With PBE, we obtain for MnFe$_{4}$Ni$_{11}$ (Cm) a DOS within ~0.4 eV of E$_{F}$ of 1.003 states/eV per atom, an electron spin polarization in an energy window around E$_{F}$ of -46.41 % and a largest on-site spin moment of 3.050 μB.